Calculations on As substituting for Si (site 3 of 6) in Ti2ZrNbSi8 [Cm] (1 in 32) with GGA-PBEsol yield a density of states within about 0.4 eV of the Fermi level of 0.370 states/eV per atom. With DFT-LDA, we obtain for Ge substituting for Al in C15 CaAl2 [Fd-3m] (1 in 16) a density of states within about 0.4 eV of the Fermi level of 0.488 states/eV per atom. Calculations on the point defect In_Sn in Nb6SnPb [Pm-3] (1/4 substitution) with LAK (remark: doubtful) yield a density of states within about 0.4 eV of the Fermi level of 1.018 states/eV per atom. With r²SCAN, we obtain for the neutral point defect V_O in RhO2 [P4_2/mnm] (supercell size: 24 atoms) a density of states within about 0.4 eV of the Fermi level of 0.597 states/eV per atom. Calculations on Bi substituting for Te (site 1 of 3) in PtSeTe [Cm] (1 in 9) with GGA-PBEsol yield a density of states within about 0.4 eV of the Fermi level of 0.353 states/eV per atom. Calculations on L12 Pd3Au [Pm-3m] with GGA-PBEsol (remark: doubtful) yield a density of states within about 0.4 eV of the Fermi level of 1.152 states/eV per atom and an energy of mixing from Au and Pd in the Fm-3m structure of -63.40 meV/atom. Calculations on the point defect Hf_Ta (site 2 of 2) in TiTa2NbC4 [P2/m] (12.5% Hf-doped) with GGA-PBE yield a density of states within about 0.4 eV of the Fermi level of 0.324 states/eV per atom. Calculations on HfTa2C3 [Immm] with vdW-DF-C09 yield a density of states within about 0.4 eV of the Fermi level of 0.276 states/eV per atom. With GGA-PBEsol, we obtain for the neutral point defect Co_Zn in CoZnO2 [P-4m2] (supercell size: 32 atoms) a density of states within about 0.4 eV of the Fermi level of 0.361 states/eV per atom, a spin polarisation near the Fermi level of -12.38 %, a net spin moment of the cell of 2.971 μB and a largest spin moment on one atom of 2.095 μB. Calculations on the point defect In_Si (next to 1 Ge and 3 Sn) in Si2GeSn [P3m1] (25% In-doped) with GGA-PBEsol yield a density of states within about 0.4 eV of the Fermi level of 0.185 states/eV per atom. With GGA-PBE, we obtain for the point defect Fe_Rh in RhCuAl2 [P4/mmm] (25% Fe-doped) a density of states within about 0.4 eV of the Fermi level of 0.366 states/eV per atom, a spin polarisation near the Fermi level of 1.79 %, a net spin moment of the cell of 0.199 μB and a largest spin moment on one atom of 0.253 μB. Calculations on the neutral point defect H_i in ZrTaSi2 [R-3m] (supercell size: 28 atoms) with r²SCAN yield a density of states within about 0.4 eV of the Fermi level of 0.453 states/eV per atom. With PBE+D3(BJ), we obtain for NbW3S4Se4 [P3m1] a density of states within about 0.4 eV of the Fermi level of 0.212 states/eV per atom. With RPBE, we obtain for the point defect Li_Ni (site 1 of 6) in MnFe2Pt3Ni6 [Pmm2] (8.33% Li-doped) a density of states within about 0.4 eV of the Fermi level of 0.783 states/eV per atom, a spin polarisation near the Fermi level of -30.40 %, a net spin moment of the cell of 27.97 μB and a largest spin moment on one atom of 3.490 μB. With r2SCAN+rVV10, we obtain for the point defect Ge_Si in Ir2ZnSi2 [P-3m1] (25% Ge-doped) a density of states within about 0.4 eV of the Fermi level of 0.313 states/eV per atom. With rev-vdW-DF2, we obtain for the point defect As_Se (site 2 of 4) in TaMo3S4Se4 [P3m1] (8.33% As-doped) (remark: doubtful: the average over energy may be far from the value at the Fermi level itself, and can even change the other way) a density of states within about 0.4 eV of the Fermi level of 0.319 states/eV per atom. With GGA-PBE, we obtain for the neutral point defect V_Ti (12-fold site) in Ti2CSi [Pmm2] (+0.8% biaxial strain in the (001) plane of the ordered structure, 32-atom supercell) a density of states within about 0.4 eV of the Fermi level of 0.643 states/eV per atom. Calculations on the neutral point defect V_N (site 2 of 2) in delta-MoN [P6_3mc] (supercell size: 32 atoms) with GGA-PBEsol yield a density of states within about 0.4 eV of the Fermi level of 0.427 states/eV per atom. Calculations on KSrNbPO6 [F-43m] with WC yield a density of states within about 0.4 eV of the Fermi level of 0.370 states/eV per atom. With GGA-PBE, we obtain for the neutral point defect Ta_Ti (site 2 of 2) in TaTi3N4 [P-3m1] (supercell size: 32 atoms) a density of states within about 0.4 eV of the Fermi level of 0.639 states/eV per atom. Calculations on a neutral Ba vacancy in Ba2TiTaO6 [P4/mmm] (30-atom cell) with GGA-PBE yield a density of states within about 0.4 eV of the Fermi level of 0.144 states/eV per atom. With r²SCAN, we obtain for Hf4Ti4C5 [C2/m] a density of states within about 0.4 eV of the Fermi level of 0.436 states/eV per atom and an energy of mixing from Hf8C5 and Ti8C5 in the R-3m structure of 35.28 meV/atom. Calculations on SrAg4Sb2 [R-3m] with GGA-PBEsol yield a density of states within about 0.4 eV of the Fermi level of 0.181 states/eV per atom. Calculations on Al3NPSb [Cm] with r²SCAN yield a density of states within about 0.4 eV of the Fermi level of 0.126 states/eV per atom. Calculations on Zr6CN3 [R3] with GGA-PBE yield a density of states within about 0.4 eV of the Fermi level of 0.550 states/eV per atom. Calculations on Bi substituting for Sn in GeSi2C2Sn [I-4m2] (1 in 5) with GGA-PBEsol yield a density of states within about 0.4 eV of the Fermi level of 0.178 states/eV per atom. With DFT-LDA, we obtain for the point defect Sb_Ge in Ti2SiGe [Pmmm] (25% Sb-doped) a density of states within about 0.4 eV of the Fermi level of 0.670 states/eV per atom. With GGA-PBEsol, we obtain for the neutral point defect V_Ti (next to 12 Ti) in HfTi2 [P-3m1] (supercell size: 24 atoms) (remark: doubtful: the average over energy may be far from the value at the Fermi level itself, and can even change the other way) a density of states within about 0.4 eV of the Fermi level of 1.177 states/eV per atom. Calculations on CsCl-type LiMg with GGA-PBE yield a density of states within about 0.4 eV of the Fermi level of 0.419 states/eV per atom. With GGA-PBEsol, we obtain for C2Si3 [Cm] a density of states within about 0.4 eV of the Fermi level of 0.123 states/eV per atom. With DFT-LDA, we obtain for rock salt ScC [Fm-3m] a density of states within about 0.4 eV of the Fermi level of 0.730 states/eV per atom. With PW91, we obtain for Nb4C3 [Fmmm] a density of states within about 0.4 eV of the Fermi level of 0.430 states/eV per atom.